Calculated properties

According to evGW0@r2SCAN, a Hf atom occupying a Zr lattice site in ZrTl₂Br₆ [R3̄, no. 148] (1 in 4) has a theoretical largest spacing between adjacent energy levels near the Fermi level of 4.587 eV and a theoretical electronic gap between occupied and empty levels of 4.587 eV.
According to BLYP, the (100) facet of rubidium hydrosulfide [Cmcm, no. 63] (9.8 Å film) has an E_vac − E_VBM of 4.20 eV.
At the r2SCAN level, a neutral Ge self-interstitial in hexagonal Nb₅Ge₃ (32-atom cell, Ge-rich) shows a formation energy E_f of -0.89 eV.
At the PBEsol level, the (100) facet of SnHfSr₂O₆ [I4/m, no. 87] (8.5 Å film) shows a surface formation energy of 1.31 J/m2.
According to HSE06, the neutral Na vacancy in BiLi₂NaBr₆ [R3, no. 146] (40-atom cell) has a theoretical largest spacing between adjacent energy levels near the Fermi level of 4.122 eV and a theoretical electronic gap between occupied and empty levels of 0.000 eV.
According to HSE12s, the (110) facet of ordered Cd₀.₅Zn₀.₅S [I4̄2d, no. 122] (7.9 Å film) has a theoretical minimum vertical band gap of 3.143 eV.
According to r2SCAN+D3(BJ)-ATM, In₄AgCuAu [P1, no. 1] (remark: doubtful: it includes the strain energy of another functional's geometry) has an E_mix (ref. AuAg₂In₄ and AuCu₂In₄, both C2/m) of 16.06 meV per atom.
At the r2SCAN level, the (010) facet of ordered Cd₀.₆Hg₀.₄Se₀.₄Te₀.₆ [Cm, no. 8] (6.7 Å film) shows an EA of 4.06 eV.
At the vdW-DF2 level, the (100) surface of CuAsSe [Pnma] (11.6 Å film) (remark: doubtful) shows a work function φ of 4.65 eV.
At the HSE06 level, the (110) facet of RhIrMnHf [F4̄3m, no. 216] (8.9 Å film) shows a work function φ of 4.28 eV.
According to PBEsol, a Fe atom occupying a Pt lattice site in SnPtHf₆ [Pm3̄, no. 200] (1 in 4) (remark: doubtful) has a net spin magnetization integrated over the cell of 1.051 μB.
According to r2SCAN, the (100) facet of SnZnAu₂Sr [I4̄m2, no. 119] (4.4 Å film) has a work function φ of 3.68 eV.
At the HSE12+SOC level, NbYN₂O [Pmc2₁, no. 26] (remark: doubtful) shows a directional harmonic mean hole mass ⟨1/mh*⟩⁻¹ of 0.873 m0.
At the LDA level, the (110) facet of ZnCoRhTa [F4̄3m, no. 216] (8.5 Å film) shows a N(E) within ~0.2 eV of EF of 0.628 states/eV per atom and a maximum spin magnetic moment on a single atom of 0.000 μB.
At the HISS level, AlYMgGe₂ [P3m1, no. 156] shows a theoretical band-gap energy of 0.00 eV.
At the PET-OMat-S (machine-learned potential) level, the (110) facet of In₂Co₃O₈ [C2/m, no. 12] (4.9 Å film) shows a surface formation energy of 0.98 J/m2.
At the r2SCAN+SOC level, the (110) facet of orthorhombic platinum silicide [Pnma, no. 62] (9.1 Å film) (remark: doubtful: it includes the strain energy of another functional's geometry) shows a surface formation energy of 1.52 J/m2.
At the PBEsol level, RuMgO₃ [P6₃22, no. 182] shows a mass density of 5.295 g/cm^3, an average nearest-neighbour interatomic distance of 2.017 angstrom, an a-axis length of 5.017 angstrom, a length of lattice vector c of 4.989 angstrom and an average distance from Mg to its 6 nearest neighbors of 2.140 angstrom.
According to HSE06, a Co atom occupying a Nb lattice site (5-fold site) in γ-Nb₄N₃ (1 in 20) has an energy of substitution of 1.74 eV.
At the PET-OMat-S (machine-learned potential) level, a Zn atom occupying a Sn lattice site in A15 niobium-tin [Pm3̄n, no. 223] (1 in 8) shows an energy of substitution of 1.07 eV.
According to PBEsol, the (100) facet of ordered AlP₀.₄As₀.₂Sb₀.₄ [Imm2, no. 44] (4.1 Å film) has an E_vac − E_VBM of 5.59 eV.
At the HSE06 level, a neutral N interstitial defect in Al₄InAu₃Ca₂ [P4̄m2, no. 115] (30-atom cell, from the pure elements) (remark: doubtful: it includes the strain energy of another functional's geometry) shows a formation energy E_f of -0.06 eV.
At the r2SCAN level, ZrMn6AlSn5 [P-6m2] shows a N(E) within ~0.4 eV of EF of 0.646 states/eV per atom, a spin polarisation of the electronic states near the Fermi level of -41.10 % and a maximum spin magnetic moment on a single atom of 3.688 μB.
According to BEEF-vdW, a neutral Sb antisite on the As site (site 5 of 6) in ordered InP₀.₁₂₅As₀.₇₅Sb₀.₁₂₅ [Cm, no. 8] (32-atom cell, from the pure elements) (remark: doubtful: it includes the strain energy of another functional's geometry) has a formation energy E_f of 0.60 eV.